compound & case & functional & remark & O-H separation at the saddle point for the dissociating bond [angstrom] & TS imaginary mode frequency with a frozen slab (absolute value) [1/cm] & Q$_{ads}$^TS (Bader, net) [e] & E$_{ZPE}$(TS) − E$_{ZPE}$(IS) [eV] \\
\hline
CH$_{3}$OH* dissociation into CH$_{3}$O* + H* on the Ir(211) surface at an acac coverage of 1.6 nm⁻² & 1.82 nm² cell, acac: acetylacetonate & rev-vdW-DF2 & the layer has a lower arrangement that the search missed; the barrier may be too high, as the path starts above the reactants' lowest state; the search may have missed a lower arrangement of the layer & 1.36 & 1167 & -0.16 & -0.21 \\
*HCOOH → *HCOO + *H on PF$_{3}$*-precovered Mo(110), 3.6 PF$_{3}$* nm⁻² & 1.12 nm² surface supercell & rev-vdW-DF2 & - & 1.27 & 1326 & -1.06 & -0.20 \\